{"compound": "reaction AlH3(N(CH3)3)* → AlH3* + N(CH3)3* on Al/Sc-terminated Al3Sc(111) precovered with 10.3 Sc per nm²", "system": "in-plane cell area 1.16 nm²", "method": "harmonic transition-state theory on optB88-vdW//rev-vdW-DF2", "remark": "the same calculation in rev-vdW-DF2 missed its lab check on clean surfaces' barriers; may be too fast, as any rise to the separated fragments isn't counted; further bonds break past the saddle", "log10 of the reactive sticking coefficient at 300 °C": 0.0}
{"compound": "a-Al2O3 with a surface OH coverage of 7.2 per nm²", "system": "reaction [C2H3O2]* + AlMe2(OiPr) → Me* + [C2H3O2]AlMe(OiPr)* (AlMe2(OiPr) = isopropoxodimethylaluminium) at a full inhibitor layer of acetic acid (bound by AcOH + OH* → C2H3O2* + H2O; 5.4 per nm²), less one molecule per cell,, A = 1.11 nm² per cell", "method": "r²SCAN+rVV10", "remark": "not checked against measurements; an unconfirmed saddle; one patch of a glass that a learned potential made; the reference layer relaxed to a lower form; the slab has a lower form", "ΔETS (vs. separated reactants) [eV]": 0.37, "activation barrier from the adsorbed state [eV]": 2.06}
{"compound": "a-SiO2 with a surface OH coverage of 4.1 per nm²", "system": "reaction WF6 → WF5* + F* (opening one of the surface's Si-O bonds), in-plane cell area 1.45 nm², pressure of the gas 10 Pa", "method": "transition-state theory on HSE06-D3(BJ)//r²SCAN+rVV10", "remark": "r2SCAN+rVV10 missed its lab check on sticking probabilities; one patch of a glass that a learned potential made; the slab has a lower form; with estimated vibrations", "decadic logarithm of the rate coefficient in s⁻¹ for reaction out of the adsorbed state at 250 °C": 1.1}
{"compound": "Mo(110) with 0.9 Br per nm² on its terrace", "system": "etch step *MoBr3 + *Br → MoBr4(g) (the Mo is an adatom, and takes Br from the terrace), 1.12 nm² cell", "method": "RPBE//r²SCAN+rVV10", "remark": "not checked against measurements; the initial surface has a lower form; the open-shell product is less sure", "E_rxn to the isolated products [eV]": 4.28}
{"compound": "SiF* + H* → HF* + Si* step on the Si-terminated (112) facet of tetragonal WSi2", "method": "harmonic transition-state theory on RPBE//rev-vdW-DF2", "remark": "the surface itself rearranges", "log10(kf/s⁻¹) at 200 °C, per site at unit coverages": -7.1, "log10(kf/s⁻¹) at 300 °C, per site at unit coverages": -3.6, "log10(kf/s⁻¹) at 400 °C, per site at unit coverages": -1.1}
{"compound": "an isolated pair of neutral Fe and Se atoms", "system": "lowest electronic state found, head-on collision, by centre-of-mass energy", "method": "scalar-relativistic MP2", "remark": "not checked against measurements; less sure, as one determinant describes the pair poorly", "r_min at 100 eV [angstrom]": 0.998}
{"compound": "Y–Mo pair (neutral atoms, isolated)", "system": "lowest electronic state found, interaction energy divided by the bare nuclear Coulomb repulsion", "method": "scalar-relativistic r²SCAN", "remark": "not checked against measurements", "screening function at an interatomic distance of 2.2 Å": -0.000135}
{"compound": "(0001)-oriented wurtzite-phase ZnO, surface-hydroxylated to 5.6 bridging OH groups/nm²", "system": "Zn atom (in C2H5O3Zn; bonded to C, and to 2 O of the surface) of the adsorbed product of the step O-ZnEt* + O3 → O-Zn(CH2CH2-OOOH)* (earlier: ZnEt2 binds at O-H and loses Et as C2H6), coverage 0.92 × 10¹⁴ cm⁻²", "method": "PBEsol ΔSCF on r²SCAN+rVV10 geometries", "remark": "not checked against measurements; the slab has an unscreened polarization field; the product may have lower forms", "core-level Zn 2p3/2 binding-energy shift (relative to Zn bonded to 2 C in gaseous ZnEt2) [eV]": -3.50}
{"compound": "Si2Cl6 on clean Ge(100)-p(2×2) with buckled dimers", "system": "undissociated, 0.78 molecules/nm²", "method": "rev-vdW-DF2//r²SCAN+rVV10", "remark": "the same calculation in r2SCAN+rVV10 missed its lab check; at best metastable, as a reacted form is lower in r2SCAN+rVV10", "ΔE_ads (negative means binding) [eV]": -0.59}
{"compound": "pre-reactive complex for gas-phase ligand exchange between MoO2Cl2 and AlI3 to form MoO2ClI and AlClI2", "system": "spin singlet", "method": "ωB97X-D3(BJ)", "entropy with respect to the infinitely separated reactants (298 K, 1 bar) [J/(mol K)]": -174.5, "internuclear distance R(O–Al) of the additional bond between the two reactant fragments [angstrom]": 1.86, "Mayer bond order for the additional inter-reactant O-Al bond": 0.63, "total Hirshfeld charge of the reactant 1 fragment [e]": 0.15}
{"compound": "amorphous In-Ga-Zn-O (In:Ga:Zn = 1:4:1)", "system": "Ga atom (neighbours O at 1.85, 1.89 and 1.89 Å; nearest metal Ga at 2.96 Å; 1.71 Å from the defect) with the most spin in its sphere at an O vacancy (charge +1; the missing O was bonded to 1 In and 2 Ga; nearest metals Ga at 1.7 Å, In at 2.2 Å, Ga at 2.7 Å, In at 3.4 Å and Ga at 3.4 Å)", "method": "HSE06 on r²SCAN geometries", "remark": "a learned potential made the glass; this form is never the stable one in HSE06", "s-orbital spin population in the atom's PAW sphere [electrons]": 0.125, "spin-up minus spin-down p occupancy of the atom's PAW sphere [electrons]": 0.092, "d-orbital spin population in the atom's PAW sphere [electrons]": 0.012}
{"compound": "additional rubidium atom in the amorphous Al2O3 matrix", "system": "charge state q = +1, arithmetic mean over cells", "method": "r²SCAN+rVV10 on r²SCAN geometries", "remark": "not checked against measurements; a learned potential made the glass; a lower path may be missing", "migration barrier over 10 Å from the lowest-energy site [eV]": 4.91}